We ran r²SCAN+rVV10 on Bi$_{4}$Pt (space group I4$_{1}$/a) and found that its heat of formation is -0.05 eV/atom.

We ran DFT-r2SCAN on germanium(II) selenide (GeSe) (space group Pmmn) and found that its heat of formation is -0.15 eV/atom. As measured, GeSe (Pnma) has a formation enthalpy of -50.3 kJ/mol (298.15 K).

We ran r²SCAN+rVV10 on C$_{14}$H$_{13}$O$_{5}$P (space group P$\bar{1}$) and found that its heat of formation is -0.43 eV/atom.

When Cu$_{4}$Y$_{2}$Ge$_{3}$Si (space group P$\bar{4}$m2) is calculated with DFT-r2SCAN, the heat of formation is -0.51 eV/atom.